DFT results

## cubic intermetallic Ti6IrGa in #200, (111) surface
PBEsol results
surface energy γ: 2.18 J m⁻²

## monoclinic Hg4O16Sn3Tl2Zn3 in #3, (110) surface
r2SCAN results
remark: may be polar
surface energy γ: 0.77 J m⁻²

## MAX-phase GaNTi2, (10-11) surface
r2SCAN results
surface energy γ: 2.01 J m⁻²

## cubic magnesium hafnium nitride MgHf3N in #221, (111) surface
r2SCAN results
surface energy γ: 1.83 J m⁻²

## tetragonal CuNaO12Sr2Ta2Ti2 in #86, (101) surface
r2SCAN results
surface energy γ: 1.14 J m⁻²

## NbW9 in R-3m, (10-10) surface
r2SCAN results
surface energy γ: 3.65 J m⁻²

## Pt4InSn in Amm2, (104) surface
r2SCAN results
surface energy γ: 1.06 J m⁻²

## Zr3Te in Amm2, (001) surface
PBEsol results
surface energy γ: 0.75 J m⁻²

## trigonal CsK2Nb2O8Y in #164, (0001) surface
r2SCAN results
remark: may be polar
surface energy γ: 0.80 J m⁻²

## orthorhombic chromium boride Cr5B6 in #65, (111) surface
r2SCAN results
surface energy γ: 2.61 J m⁻²

## TlS in Fm-3m, (100) surface
r2SCAN results
surface energy γ: 0.24 J m⁻²

## orthorhombic intermetallic ZrNi2Be3 in #65, (010) surface, spin-restricted
r2SCAN results
surface energy γ: 2.37 J m⁻²

## trigonal Cr4SSe3Zn in #162, (11-20) surface
r2SCAN results
surface energy γ: 0.73 J m⁻²

## MgZr3N in Pm-3m, (110) surface
r2SCAN+rVV10 results
surface energy γ: 2.26 J m⁻²

## CuBeAlSi2S7 in P31, (11-21) surface
r2SCAN results
remark: may be polar
surface energy γ: 0.46 J m⁻²

## triclinic CdHg3O16PbSn3Zn4 in #1, (1-10) surface
r2SCAN results
surface energy γ: 0.90 J m⁻²

## tetragonal titanium gallium nitride Ti5Ga2N in #139, (001) surface
r2SCAN results
surface energy γ: 1.77 J m⁻²

## T2-Ta5SiB2 in I4/mcm, (001) surface
r2SCAN results
surface energy γ: 2.96 J m⁻²

## Zr3P in Pnma, (101) surface
PBEsol results
surface energy γ: 1.96 J m⁻²

## cubic zirconium indium nitride Zr6In2N in #225, (100) surface
r2SCAN results
surface energy γ: 1.56 J m⁻²

## hexagonal intermetallic YCuIn in #189, (10-11) surface
r2SCAN results
surface energy γ: 1.31 J m⁻²

## tetragonal manganese iron boride MnFeB2 in #109, (110) surface
r2SCAN results
surface energy γ: 2.33 J m⁻²

## Lu2Zr4Ga3N3 in Cmcm, (100) surface
r2SCAN results
surface energy γ: 1.75 J m⁻²

## WC-type zirconium monotelluride, (21-31) surface
r2SCAN results
surface energy γ: 0.95 J m⁻²